DFT results

Na3Hg2In3Te8 (space group P-4), at 1.5 GPa by evGW0@r²SCAN => calculated smallest valence-to-conduction band gap at the same k-point 1.597 eV
KCuF₂ (space group #166) by GW (G₀W₀@HSE06) => calculated smallest valence-to-conduction band gap at the same k-point 6.566 eV